RPBE on rescaled r2SCAN geometries run on Al3Pd2 [P-3m1], cleavage along the (0001) plane, D513 structure, cut between atomic planes 1.50 Å apart, with Al outermost on both sides (remark: not checked against measurements) finished: relaxed work of separation W_sep in the 1×1 surface cell (both surfaces combined) = 2.63 J m⁻², unrelaxed work of separation (both surfaces combined) = 2.76 J m⁻², rigid-block cohesive strength estimated at the separation of maximum traction in r2SCAN = 18.4 GPa
ωB97M-V//ωB97X-D3(BJ) run on gas-phase dissociation NiMe → Ni + CH3 (remark: not checked against measurements; the double hybrid and the other functionals disagree) finished: ΔE_diss(0 K) = 2.62 eV
r2SCAN-D4//ωB97X-D3(BJ) run on gas-phase dissociative ionization e⁻ + BMeCl2 → BMeCl + Cl⁺ + 2 e⁻ (remark: not checked against measurements) finished: thermochemical onset at 0 K = 18.11 eV
HSE06 hybrid DFT run on ZnGaInO4 [P2/m], Li(Zn)-N(O) complex, Ga and Zn ordered in rows, charge +3, spin 1/2, on the O site with 2 Ga and 2 Zn at a mean 1.99 Å, about C1 symmetry, nucleus: O with 1 N at 1.32 Å and 2 In at 2.22 to 2.46 Å, 1.32 Å from the atom with the most spin finished: ¹⁷O A-tensor eigenvalue of smallest magnitude = 11.9 MHz, oxygen-17 hyperfine interaction tensor eigenvalue with the middle absolute value = 14.5 MHz, ¹⁷O HFC principal value A_ii (greatest in magnitude) = -92.7 MHz, core contribution to the ¹⁷O Fermi contact term = 27.6 MHz
r2SCAN meta-GGA run on wurtzite polymorph of Ga0.75Sc0.25N with 4.17 vacancies per 100 cation sites charge-balanced by 4.17 vacancies per 100 N sites, zero stress, single Ga34Sc12N46 SQS, homogeneous polarization switching via the nonpolar h-BN-like phase (remark: not checked against measurements; includes an atom's hop to another site) finished: switching barrier E_b = 286.0 meV per formula unit, relative energy of the reversed state (initial state = 0, dopants not redistributed) = 6.3 meV per formula unit
r2SCAN meta-GGA run on MoSi2 [I4/mmm], free-standing 0.78 nm thick (001) film, 6 atomic layers, both faces Si-terminated and cut 1.29 Å above the next Mo layer finished: geometry-optimised interlayer separation (layers 1 and 2 from the top) = 1.203 Å, geometry-optimised interlayer separation (layers 2 and 3 from the top) = 1.297 Å, geometry-optimised interlayer separation (layers 3 and 4 from the top) = 1.253 Å
r2SCAN+rVV10 run on bare Ru(0001) facet, reaction MoOCl4 → MoOCl3* + Cl* (dissociative adsorption), 1.01 nm² slab cell (remark: this method missed its lab check on barriers; a lower path may exist; no saddle was found) finished: forward barrier from the beginning of the reaction path = 0.00 eV
r2SCAN meta-GGA run on amorphous Ga2O3, Ga atom (bonded to 5 O; 3.86 Å from the defect) at an O vacancy (charge 0; the missing O was bonded to 3 Ga; nearest metals Ga at 1.6 Å, Ga at 1.6 Å, Ga at 1.9 Å, Ga at 3.4 Å and Ga at 3.5 Å) (remark: such values missed their lab check; a learned potential made the glass) finished: ⁷¹Ga NMR quadrupolar coupling parameter C_Q = 25.3 MHz, EFG asymmetry parameter η = 0.61